Relaxed structures from a DFT study of Cd on Ga's site at the Ga core of the 30° Shockley partial in GaAs (F-43m)

They can include metastable forms and reference structures, such as a clean host or a free molecule. Learned potentials proposed many of the starting structures, and made any amorphous part.

The defect in the dipole's cell (As288CdGa287, net moment 1 μB), relaxed in r2SCAN:
576
Lattice="21.4436 -19.6645 0.9696 20.3312 19.6645 -0.8532 0 0 16.0337" pbc="T T T"
As 12.495 9.399 -0.359
Ga 28.724 10.24 -0.28
As 17.194 6.129 -0.183
Ga 26.455 6.95 -0.198
As 19.489 9.395 -0.165
As 26.427 9.398 -0.205
Ga 14.829 10.206 -0.236
Ga 21.805 10.213 -0.156
As 14.854 12.668 -0.213
As 21.912 2.852 -0.062
Ga 17.25 3.675 -0.116
Ga 24.213 3.674 -0.086
As 24.153 6.126 -0.143
Ga 19.511 6.941 -0.148
As 21.811 12.667 -0.125
Ga 17.185 13.485 -0.137
Ga 24.122 13.49 -0.15
As 17.248 15.944 -0.055
As 24.157 15.942 -0.078
Ga 19.584 16.777 -0.026
As 12.899 -0.435 0.098
Ga 15.159 0.397 0.051
Ga 22.03 0.401 0.062
Ga 12.952 -2.889 0.274
Ga 26.861 -2.869 0.253
As 29.296 -6.947 0.408
As 31.656 -3.59 0.415
Ga 10.726 -6.25 0.47
Ga 31.623 -6.078 0.502
As 10.717 -3.844 0.475
As 8.396 -6.993 0.601
Ga 6.126 -2.871 0.728
Ga 34.056 -2.9 0.809
As 6.213 -0.408 0.896
Ga 3.959 0.424 0.96
As 34.448 -0.497 1.108
As 41.219 -0.424 1.096
Ga 38.933 0.412 1.149
As 4.228 2.876 1.201
Ga 6.591 3.67 1.272
As 6.641 6.133 1.371
Cd 32.235 0.607 1.545
Ga 34.53 3.816 1.457
As 34.559 6.241 1.514
Ga 8.986 6.915 1.554
Ga 11.326 10.238 1.619
As 11.416 2.794 1.681
As 32.232 3.137 1.658
As 13.687 6.12 1.721
Ga 29.911 7.004 1.683
As 29.894 9.442 1.701
Ga 13.728 3.66 1.794
Ga 27.665 3.696 1.844
As 27.623 6.147 1.8
Ga 16.012 6.937 1.805
As 16 9.395 1.783
As 22.96 9.391 1.844
Ga 18.324 10.21 1.836
Ga 25.268 10.209 1.808
As 25.264 12.656 1.837
As 9.516 -0.608 1.935
As 18.43 2.854 1.911
As 25.38 2.855 1.925
Ga 20.739 3.671 1.926
As 20.678 6.123 1.865
Ga 22.988 6.939 1.858
As 18.341 12.667 1.867
Ga 20.662 13.488 1.889
Ga 25.529 0.404 2.041
As 20.714 15.943 1.968
Ga 23.034 16.778 1.952
As 30.02 -0.466 2.086
As 16.269 -0.416 2.101
As 23.229 -0.419 2.067
Ga 11.699 0.366 2.077
Ga 18.564 0.405 2.067
As 18.736 -16.788 2.189
Ga 21.052 -15.959 2.165
As 21.111 -13.504 2.243
As 21.047 -3.682 2.193
Ga 16.397 -2.866 2.211
Ga 23.358 -2.871 2.201
Ga 23.432 -12.69 2.258
Ga 16.529 -12.635 2.294
As 16.517 -10.195 2.325
As 23.449 -10.234 2.288
Ga 18.825 -9.39 2.284
Ga 25.773 -9.429 2.335
As 25.759 -6.974 2.311
As 18.796 -6.942 2.269
Ga 14.152 -6.143 2.342
Ga 21.107 -6.133 2.257
As 14.103 -3.694 2.288
As 28.039 -3.716 2.298
Ga 30.354 -2.872 2.344
Ga 28.082 -6.167 2.385
As 30.449 -10.27 2.486
Ga 11.877 -9.425 2.457
As 11.86 -6.988 2.485
As 32.788 -6.949 2.542
Ga 9.547 -2.96 2.456
Ga 7.234 -6.188 2.62
As 7.25 -3.753 2.683
Ga 35.133 -6.18 2.759
As 35.187 -3.722 2.839
Ga 37.536 -2.894 2.927
Ga 7.528 0.397 2.885
As 2.842 -0.422 2.965
Ga 0.562 0.418 3.022
As 37.758 -0.431 3.142
Ga 35.49 0.436 3.145
As 7.784 2.834 3.283
As 35.62 2.895 3.421
Ga 33.387 6.998 3.543
Ga 10.159 3.578 3.603
As 10.163 6.066 3.594
Ga 31.048 3.83 3.661
As 31.06 6.251 3.694
Ga 12.49 6.92 3.699
As 12.494 9.397 3.652
Ga 28.734 10.234 3.721
As 14.926 2.845 3.841
As 17.189 6.121 3.826
Ga 26.458 6.955 3.808
As 19.489 9.391 3.843
As 26.431 9.403 3.802
Ga 14.826 10.206 3.777
As 14.849 12.67 3.804
As 21.915 2.852 3.941
As 28.813 2.889 3.862
Ga 17.247 3.666 3.895
Ga 24.212 3.675 3.919
As 24.156 6.127 3.861
Ga 19.508 6.936 3.861
Ga 21.805 10.21 3.852
As 21.816 12.665 3.882
Ga 17.18 13.483 3.873
Ga 24.129 13.489 3.857
As 24.175 15.945 3.931
Ga 28.907 0.44 4.026
As 17.235 15.942 3.957
Ga 19.567 16.774 3.984
As 19.763 -0.419 4.062
As 26.643 -0.425 4.1
Ga 15.064 0.397 4.087
Ga 22.054 0.402 4.051
As 22.189 -16.785 4.163
Ga 17.6 -15.952 4.21
Ga 24.522 -15.959 4.179
As 17.575 -3.689 4.21
As 24.535 -3.693 4.23
Ga 19.875 -2.87 4.185
As 12.752 -0.438 4.177
As 17.647 -13.495 4.285
As 24.587 -13.503 4.266
Ga 19.961 -12.679 4.256
Ga 26.922 -12.697 4.333
As 19.971 -10.224 4.286
Ga 15.352 -9.404 4.341
Ga 22.288 -9.412 4.288
As 15.327 -6.959 4.33
As 22.268 -6.956 4.271
Ga 17.631 -6.139 4.274
Ga 24.588 -6.15 4.3
Ga 12.938 -2.884 4.294
Ga 26.854 -2.879 4.266
As 13.05 -10.234 4.428
As 26.948 -10.235 4.354
As 29.288 -6.955 4.418
As 31.626 -3.623 4.422
Ga 29.283 -9.428 4.465
Ga 10.683 -6.15 4.492
Ga 31.619 -6.108 4.515
As 10.647 -3.691 4.508
As 8.388 -6.99 4.606
Ga 6.163 -2.901 4.729
Ga 33.989 -2.887 4.823
As 6.348 -0.438 4.876
Ga 4.052 0.415 4.958
As 34.265 -0.417 5.14
As 41.152 -0.425 5.113
Ga 38.87 0.421 5.175
As 4.244 2.873 5.204
Ga 6.596 3.679 5.272
As 6.644 6.139 5.375
Ga 34.541 3.766 5.47
As 34.535 6.2 5.532
Ga 32.187 0.667 5.611
Ga 8.988 6.919 5.559
Ga 11.328 10.239 5.63
As 11.382 2.778 5.703
As 32.214 3.049 5.672
As 13.677 6.104 5.733
Ga 29.897 7.018 5.713
As 29.89 9.448 5.715
Ga 13.719 3.638 5.809
As 27.612 6.151 5.812
Ga 16.007 6.926 5.814
As 15.998 9.386 5.789
Ga 18.323 10.203 5.843
Ga 25.268 10.202 5.817
As 25.259 12.649 5.849
As 18.44 2.853 5.916
As 25.365 2.856 5.935
Ga 20.746 3.67 5.934
Ga 27.647 3.703 5.862
As 20.681 6.122 5.871
Ga 22.99 6.937 5.865
As 22.96 9.387 5.852
As 18.342 12.661 5.871
Ga 20.662 13.484 5.892
Ga 23.031 16.779 5.95
Ga 18.6 0.404 6.046
As 20.714 15.94 5.967
As 16.316 -0.425 6.059
As 23.187 -0.427 6.085
As 30.112 -0.417 6.073
Ga 25.468 0.403 6.071
As 18.72 -16.783 6.204
Ga 21.042 -15.954 6.177
As 21.04 -3.69 6.205
Ga 16.414 -2.876 6.207
Ga 23.348 -2.877 6.212
Ga 11.622 0.368 6.234
As 21.106 -13.5 6.254
Ga 16.512 -12.662 6.306
Ga 23.428 -12.681 6.268
As 16.505 -10.216 6.337
As 23.451 -10.225 6.298
Ga 18.816 -9.404 6.295
Ga 25.778 -9.418 6.347
As 18.789 -6.954 6.282
As 25.77 -6.958 6.322
Ga 14.166 -6.161 6.339
Ga 21.1 -6.142 6.269
As 14.125 -3.712 6.276
As 28.059 -3.679 6.313
Ga 11.882 -9.446 6.439
As 11.874 -7.013 6.438
Ga 28.098 -6.145 6.397
Ga 30.397 -2.872 6.377
As 30.45 -10.268 6.496
As 32.787 -6.948 6.557
Ga 7.232 -6.209 6.634
Ga 9.53 -3.012 6.614
As 7.229 -3.773 6.717
Ga 35.124 -6.151 6.763
As 35.16 -3.681 6.851
Ga 37.518 -2.884 6.932
As 2.844 -0.419 6.927
Ga 0.564 0.421 6.989
Ga 7.345 0.425 6.964
As 9.518 -0.62 7.239
As 37.666 -0.418 7.151
Ga 35.376 0.457 7.269
As 7.759 2.847 7.295
As 35.6 2.907 7.468
Ga 10.153 3.591 7.626
As 10.156 6.074 7.604
Ga 33.376 6.997 7.565
Ga 31.044 3.777 7.734
As 31.061 6.213 7.691
Ga 12.489 6.922 7.708
As 12.495 9.398 7.66
Ga 28.723 10.231 7.733
As 14.949 2.846 7.847
As 17.197 6.125 7.832
Ga 26.451 6.947 7.827
As 26.426 9.395 7.813
Ga 14.827 10.21 7.777
As 14.852 12.675 7.798
As 28.792 2.89 7.871
Ga 17.261 3.674 7.899
Ga 24.211 3.674 7.937
As 24.149 6.125 7.874
Ga 19.515 6.939 7.868
As 19.49 9.392 7.851
Ga 21.805 10.207 7.86
As 21.808 12.661 7.89
Ga 17.185 13.485 7.873
Ga 24.119 13.479 7.866
As 17.243 15.943 7.949
As 24.142 15.932 7.937
Ga 28.916 0.45 8.04
As 21.912 2.851 7.954
Ga 19.576 16.777 7.983
As 12.968 -0.461 8.127
As 19.737 -0.419 8.084
As 26.649 -0.423 8.077
Ga 15.214 0.406 8.061
Ga 22.03 0.399 8.076
As 22.191 -16.784 8.164
Ga 17.588 -15.952 8.229
Ga 24.524 -15.956 8.18
As 17.569 -3.69 8.223
As 24.532 -3.692 8.238
Ga 19.87 -2.87 8.197
As 17.639 -13.497 8.3
As 24.588 -13.501 8.269
Ga 19.954 -12.681 8.267
Ga 26.924 -12.699 8.341
As 19.969 -10.226 8.296
Ga 22.286 -9.412 8.299
As 15.32 -6.963 8.343
As 22.269 -6.958 8.281
Ga 17.625 -6.141 8.286
Ga 24.588 -6.148 8.31
Ga 12.99 -2.921 8.293
Ga 26.848 -2.873 8.281
As 13.035 -10.226 8.44
As 26.95 -10.235 8.364
Ga 15.343 -9.411 8.353
As 29.29 -6.948 8.43
Ga 29.283 -9.423 8.473
Ga 10.735 -6.303 8.482
Ga 31.62 -6.095 8.527
As 10.759 -3.897 8.487
As 31.643 -3.609 8.452
As 8.395 -7.003 8.614
Ga 6.108 -2.899 8.739
Ga 34.001 -2.81 8.862
As 6.148 -0.428 8.896
Ga 3.911 0.44 8.979
As 41.186 -0.421 9.095
Ga 38.899 0.417 9.144
As 34.136 -0.358 9.243
As 4.225 2.883 9.217
Ga 6.592 3.677 9.293
As 6.64 6.138 9.39
Ga 34.486 3.76 9.516
As 34.529 6.197 9.549
Ga 8.985 6.922 9.573
Ga 11.329 10.241 9.639
As 11.43 2.804 9.693
As 32.187 3.005 9.708
As 13.691 6.124 9.738
Ga 29.898 7.015 9.707
As 29.89 9.448 9.717
As 9.586 -0.625 9.786
Ga 13.746 3.666 9.812
As 27.616 6.143 9.823
Ga 16.018 6.938 9.819
As 16.003 9.395 9.792
Ga 25.27 10.209 9.827
As 18.437 2.855 9.929
As 25.374 2.856 9.948
Ga 20.745 3.672 9.946
Ga 27.664 3.691 9.904
As 20.68 6.124 9.883
Ga 22.989 6.941 9.878
As 22.962 9.392 9.862
Ga 18.327 10.21 9.85
As 18.342 12.666 9.878
As 25.266 12.658 9.853
Ga 20.662 13.486 9.902
As 30.033 -0.412 10.038
As 20.71 15.941 9.976
Ga 23.027 16.775 9.966
As 16.3 -0.42 10.113
As 23.208 -0.423 10.09
Ga 11.776 0.387 10.064
Ga 18.588 0.406 10.083
Ga 25.499 0.405 10.074
As 18.727 -16.787 10.208
Ga 21.044 -15.956 10.181
As 21.043 -3.688 10.213
Ga 16.415 -2.872 10.226
Ga 23.352 -2.874 10.223
As 21.106 -13.501 10.261
Ga 16.503 -12.663 10.321
Ga 23.429 -12.685 10.277
As 16.504 -10.216 10.346
As 23.45 -10.229 10.307
Ga 18.814 -9.404 10.304
As 18.791 -6.953 10.29
As 25.765 -6.961 10.331
Ga 21.102 -6.14 10.277
As 14.126 -3.71 10.308
As 28.046 -3.687 10.323
Ga 25.775 -9.419 10.356
Ga 14.163 -6.16 10.357
Ga 28.09 -6.146 10.407
Ga 9.565 -3.012 10.422
Ga 30.363 -2.834 10.371
Ga 32.162 0.662 10.407
As 30.45 -10.265 10.504
Ga 11.882 -9.443 10.476
As 11.872 -7.009 10.499
As 32.794 -6.945 10.563
Ga 7.237 -6.19 10.633
As 7.254 -3.75 10.69
Ga 35.135 -6.157 10.762
As 35.193 -3.695 10.838
Ga 7.5 0.4 10.793
Ga 37.55 -2.891 10.935
As 2.824 -0.425 10.972
Ga 0.552 0.423 11.017
As 37.784 -0.435 11.136
Ga 35.505 0.377 11.208
As 7.805 2.819 11.285
As 35.62 2.861 11.458
Ga 10.181 3.584 11.625
As 10.166 6.069 11.606
Ga 33.38 7.003 11.576
Ga 31.082 3.859 11.728
As 31.05 6.273 11.704
Ga 12.494 6.923 11.716
As 12.497 9.399 11.668
Ga 28.73 10.248 11.736
As 17.193 6.126 11.842
Ga 26.458 6.956 11.833
As 26.431 9.405 11.821
Ga 14.831 10.206 11.784
As 14.856 12.666 11.801
As 14.936 2.852 11.859
As 28.843 2.867 11.886
Ga 17.254 3.671 11.911
Ga 24.214 3.676 11.946
As 24.156 6.128 11.882
Ga 19.511 6.941 11.878
As 19.49 9.396 11.86
Ga 21.807 10.214 11.869
As 21.817 12.67 11.898
Ga 17.185 13.481 11.886
Ga 24.131 13.493 11.874
As 24.178 15.949 11.941
As 21.916 2.854 11.963
As 17.247 15.937 11.965
Ga 19.575 16.772 11.996
As 19.761 -0.418 12.092
As 26.634 -0.422 12.11
Ga 15.09 0.405 12.082
Ga 22.051 0.403 12.082
Ga 28.917 0.39 12.067
As 22.188 -16.782 12.174
Ga 17.583 -15.956 12.231
Ga 24.521 -15.955 12.197
As 17.576 -3.688 12.234
As 24.532 -3.693 12.25
Ga 19.876 -2.869 12.207
As 12.791 -0.439 12.151
As 17.643 -13.499 12.306
As 24.589 -13.499 12.282
Ga 19.956 -12.68 12.275
As 19.969 -10.225 12.305
Ga 22.286 -9.411 12.307
As 22.267 -6.957 12.291
Ga 17.631 -6.138 12.294
Ga 24.587 -6.147 12.32
Ga 12.947 -2.888 12.297
Ga 26.847 -2.869 12.294
Ga 26.924 -12.693 12.353
As 26.953 -10.229 12.372
Ga 15.351 -9.403 12.363
As 15.328 -6.958 12.353
As 29.299 -6.94 12.435
As 31.66 -3.587 12.436
As 13.05 -10.23 12.454
Ga 29.287 -9.416 12.482
Ga 10.687 -6.15 12.487
Ga 31.629 -6.076 12.527
As 10.655 -3.692 12.491
As 8.388 -6.977 12.621
Ga 6.168 -2.894 12.744
Ga 34.046 -2.852 12.848
As 6.377 -0.432 12.842
Ga 4.067 0.412 12.945
Ga 32.264 0.661 12.907
As 41.193 -0.428 13.116
As 34.399 -0.432 13.238
Ga 38.927 0.422 13.161
As 4.249 2.87 13.215
Ga 6.607 3.661 13.288
As 6.65 6.127 13.385
Ga 34.52 3.763 13.487
As 34.542 6.201 13.552
Ga 8.991 6.916 13.576
Ga 11.328 10.244 13.645
As 11.401 2.797 13.709
As 32.235 2.992 13.673
As 13.684 6.115 13.749
Ga 29.891 7.043 13.719
As 29.886 9.47 13.728
Ga 13.727 3.652 13.827
As 27.618 6.144 13.828
Ga 16.011 6.936 13.83
As 16 9.394 13.804
Ga 25.269 10.209 13.835
As 18.436 2.857 13.937
Ga 27.674 3.687 13.874
As 20.681 6.125 13.89
Ga 22.99 6.94 13.884
As 22.961 9.392 13.87
Ga 18.325 10.21 13.861
As 18.343 12.667 13.89
As 25.262 12.656 13.866
Ga 20.665 13.49 13.911
As 30.262 -0.344 14.037
As 25.379 2.858 13.955
Ga 20.744 3.672 13.953
As 20.72 15.945 13.985
Ga 23.041 16.783 13.969
As 16.296 -0.417 14.084
As 23.196 -0.422 14.11
Ga 11.598 0.373 14.146
Ga 18.585 0.407 14.07
Ga 25.483 0.405 14.093
As 18.73 -16.781 14.213
Ga 21.046 -15.952 14.19
As 21.04 -3.686 14.226
Ga 16.403 -2.867 14.224
Ga 23.349 -2.873 14.232
As 21.112 -13.497 14.269
Ga 16.511 -12.656 14.326
Ga 23.433 -12.678 14.286
As 23.456 -10.222 14.314
Ga 18.817 -9.399 14.315
As 25.779 -6.951 14.338
As 18.789 -6.949 14.302
Ga 21.1 -6.138 14.288
As 14.111 -3.697 14.299
As 28.083 -3.662 14.323
As 16.508 -10.209 14.358
Ga 25.782 -9.411 14.364
Ga 14.158 -6.145 14.356
Ga 28.107 -6.127 14.411
Ga 30.409 -2.787 14.362
As 30.452 -10.269 14.509
Ga 11.876 -9.42 14.456
As 11.863 -6.985 14.458
As 32.791 -6.942 14.568
Ga 9.534 -2.965 14.579
Ga 7.233 -6.191 14.655
As 7.238 -3.757 14.731
Ga 35.14 -6.182 14.769
As 35.204 -3.731 14.842
Ga 37.549 -2.889 14.947
As 2.875 -0.417 14.938
Ga 7.406 0.407 14.947
As 9.575 -0.601 15.049
Ga 0.588 0.419 15.006
As 37.812 -0.432 15.149
Ga 35.559 0.438 15.221
As 7.768 2.837 15.311
As 35.627 2.899 15.466
Ga 10.156 3.581 15.64
As 10.159 6.068 15.619
Ga 33.378 7.02 15.568
Ga 31.081 3.805 15.693
As 31.063 6.238 15.681
Ga 12.488 6.923 15.724
As 14.941 2.845 15.867
As 28.834 2.882 15.884
Ga 29 0.426 16.024
As 19.73 -0.414 16.105
As 26.701 -0.416 16.082
As 22.198 -16.784 16.178
Ga 24.532 -15.962 16.197
Ga 17.597 -15.948 16.24
As 17.56 -3.68 16.242
Ga 19.864 -2.865 16.215
As 17.653 -13.492 16.312
As 24.593 -13.505 16.283
Ga 19.964 -12.676 16.282
As 19.976 -10.221 16.312
Ga 22.291 -9.408 16.314
As 22.274 -6.954 16.296
Ga 17.621 -6.131 16.302
Ga 24.593 -6.144 16.323
As 24.542 -3.688 16.252
Ga 26.93 -12.705 16.354
As 26.954 -10.238 16.377
Ga 15.343 -9.394 16.368
As 15.314 -6.946 16.361
As 13.034 -10.202 16.454
Ga 29.287 -9.423 16.487
